r2SCAN+D3(BJ) predicts that W₃NbS₈ (space group Pmm2, No. 25) has a lattice constant a of 3.210 Å, a b-axis length of 12.25 Å and a cell parameter along the c axis of 5.567 Å. DFT-PBE predicts that Ga₅In₂P₅As₂ (space group R3m, No. 160) has a lattice constant a of 4.033 Å and a cell parameter along the c axis of 69.31 Å. DFT-PBEsol gives Te incorporated on the Se sublattice in SrLi₄Se₂Br₂ (space group P4/mmm, No. 123) (sublattice concentration 1/8) a lattice constant a of 4.524 Å, a cell parameter along the c axis of 11.33 Å, an avg. dopant–NN distance (4 neighbors) of 2.637 Å and a change in average atomic volume of 2.168 %. DFT-PBE predicts that Au incorporated on the Ru sublattice in NiCoRu (space group P3m1, No. 156) (25% Au doping) has a lattice constant a of 2.625 Å, a cell parameter along the c axis of 6.257 Å, an avg. dopant–NN distance (12 neighbors) of 2.647 Å and a change in average atomic volume of 3.350 %. DFT-PBEsol predicts that HfPtSi2 (space group Pmn21) has a lattice constant a of 4.076 Å, a b-axis length of 5.704 Å and a cell parameter along the c axis of 5.241 Å. DFT-PBEsol predicts that Sn substituting for As in FeAsS (space group P21/c) (25% Sn) has a lattice constant a of 5.745 Å, a b-axis length of 5.679 Å, a cell parameter along the c axis of 5.749 Å, an avg. dopant–NN distance (4 neighbors) of 2.502 Å and a change in average atomic volume of 4.620 %. When CuLaO2 (R-3m) is measured, a = 3.833, c = 17.092 Å (delafossite). DFT-PBE predicts that delafossite CuLaO₂ has a lattice constant a of 3.866 Å, a cell parameter along the c axis of 17.03 Å, a ρ_calc of 5.298 g/cm^3, a mean NN distance of 1.975 Å and a minimum nearest-neighbour distance of 1.815 Å. DFT (LDA) gives ordered Sn₀.₂Si₀.₈C (space group Cm, No. 8) a lattice constant a of 10.48 Å, a b-axis length of 3.153 Å and a cell parameter along the c axis of 7.747 Å. PBE+D3(BJ) predicts that Nb incorporated on the Hf sublattice in ordered Hf₀.₅Ti₀.₅Te₂ (space group P3̄m1, No. 164) (sublattice concentration 1/4) has a lattice constant a of 3.757 Å, a cell parameter along the c axis of 12.93 Å, an avg. dopant–NN distance (6 neighbors) of 2.818 Å and a change in average atomic volume of -1.802 %. DFT-PBE predicts that SnGe₅ (space group P3m1, No. 156) has a lattice constant a of 4.185 Å, a cell parameter along the c axis of 10.27 Å, a ρ_calc of 5.138 g/cm^3, a mean NN distance of 2.525 Å and a shortest distance between non-H atoms of 2.492 Å. DFT (r2SCAN) gives Ru incorporated on the Al sublattice (site 5 of 6) in Al₆P₂AsSb₃ (space group Pmm2, No. 25) (sublattice concentration 1/24) a lattice constant a of 4.112 Å, a b-axis length of 4.122 Å, a cell parameter along the c axis of 17.70 Å, an avg. dopant–NN distance (4 neighbors) of 2.554 Å and a change in average atomic volume of -0.426 %. DFT-PBEsol predicts that ordered ZnS₀.₇₅Se₀.₂₅ (space group Pm, No. 6) has a lattice constant a of 6.292 Å, a b-axis length of 3.832 Å, a cell parameter along the c axis of 6.639 Å and a lattice angle β of the conventional cell of 90.02 deg. As measured, PtSe2 (P-3m1) has a = 3.73, c = 5.07 Å (CdI2 type, X-ray diffraction) and a density of 9.53 g/cm³. PBE+D3(BJ) predicts that CdI2-type PtSe₂ has a lattice constant a of 3.772 Å, a cell parameter along the c axis of 4.808 Å, a ρ_calc of 9.897 g/cm^3, a mean NN distance of 2.527 Å and a mean interlayer spacing ⟨d⟩ of 4.808 Å. PBE+D3(BJ) predicts that BiSbSe₃ (space group C2/m, No. 12) has a lattice constant a of 7.080 Å, a b-axis length of 4.084 Å, a cell parameter along the c axis of 18.93 Å, a ρ_calc of 6.944 g/cm^3, a mean NN distance of 2.869 Å and an average distance from Se to its 3 nearest neighbors of 2.895 Å. When V2O3 (R-3c) is measured, a = 4.933, c = 13.94 Å (α-Al2O3 type) and the density is 4.843 g/cm³ (rhombohedral, 298 K). DFT-PBEsol predicts that rhombohedral V₂O₃ has a lattice constant a of 4.775 Å, a cell parameter along the c axis of 14.23 Å, a ρ_calc of 5.315 g/cm^3, a mean NN distance of 1.947 Å and a minimum nearest-neighbour distance of 1.947 Å. DFT-PBEsol gives ordered Ge₀.₂Si₀.₈ (space group Cm, No. 8) a lattice constant a of 6.717 Å, a b-axis length of 19.40 Å and a cell parameter along the c axis of 3.885 Å.